DFT results

Formula, Functional, Hole polaron level above the VBM [eV], Energy gain upon hole self-trapping [eV]
δ-tungsten trioxide, r2SCAN+rVV10, 1.40, 0.46